DFT results

crystal, symmetry, method, remark, result
AgScMoO5, #194, r2SCAN, -, density 4.31 g/cc; E_hull (compound itself excluded from the hull) 45 meV per atom; cohesive energy (E_coh) 5.63 eV per atom
ScHfC2N5, P-1, r²SCAN+rVV10, -, density 5.68 g/cc; E_hull (compound itself excluded from the hull) 78 meV per atom; cohesive energy (E_coh) 6.58 eV per atom
Ge2C, #138, r2SCAN, -, atomic volume 16 Å³/atom
ZrMo2O5, P1, r2SCAN, -, E_hull (compound itself excluded from the hull) 109 meV per atom
Ta2CuB2, #12, r2SCAN, -, formation energy per atom -0.7 eV per atom
Mn3CuPo4, #49, r2SCAN, the magnetic order is undecided, maximum on-site magnetic moment 4.29 μ_B; saturation magnetisation μ_0M_s 0.04 T; absolute value of the spin polarization at E_F 27 %; energy of the lowest non-ferromagnetic order relative to the ferromagnetic state -157 meV per magnetic atom
VCr3B8, R-3m, r2SCAN, -, G 246.8 GPa; elastic modulus (E) 563 GPa
CuHfO3, #194, r²SCAN+U, -, B_0 221 GPa